At the DFT (LDA) level, La₃LuO₆ (P3m1) ([0001] axis strained uniaxially by +3.6%) shows an E(ε) − E(0) of 5.829 meV atom⁻¹ and a uniaxial tensile stress (negative in compression) of 3.768 GPa. According to PET-MAD-S 1.6 (machine-learned potential), Ga₅P₄Sb (Imm2) (-0.5% equibiaxial strain in (100)) has an E(ε) − E(0) of 0.516 meV atom⁻¹ and an avg. in-plane stress (+ = tension) of -0.778 GPa. According to DFT (r2SCAN), CaBiS₂Br (C2/m) (+3% equibiaxial strain in (010)) has an E(ε) − E(0) of 8.415 meV atom⁻¹ and an avg. in-plane stress (+ = tension) of 1.503 GPa. At the EAM (force field) level, TaMo8 (I4/mmm) (+0.75% shear strain between [001] and [100]) shows an E(ε) − E(0) of 0.307 meV atom⁻¹ and a shear component of the stress tensor of 0.829 GPa. At the DFT (r2SCAN) level, Sc2InAl2N5 (C2/m) (+1% biaxial strain in the (001) plane) shows an E(ε) − E(0) of 2.728 meV atom⁻¹ and an avg. in-plane stress (+ = tension) of 4.070 GPa. According to PET-OMAD-S (machine-learned potential), Al₂PSb (P3m1) (+2% equibiaxial strain in (0001)) has an E(ε) − E(0) of 7.438 meV atom⁻¹ and an avg. in-plane stress (+ = tension) of 2.392 GPa. According to PET-OMat-S (machine-learned potential), LiScAlBiO₆ (R3) (uniaxial strain ∥ [1-100]: +3%, transverse dimensions constant) has an E(ε) − E(0) of 6.828 meV atom⁻¹ and a uniaxial tensile stress (negative in compression) of 6.239 GPa. According to PET-OMAD-S+D3(BJ) (machine-learned potential), Sr₃Ti₂ZrO₉ (P-3m1) (-1.2% equibiaxial strain in (0001)) has an E(ε) − E(0) of 3.643 meV atom⁻¹ and an avg. in-plane stress (+ = tension) of -4.013 GPa.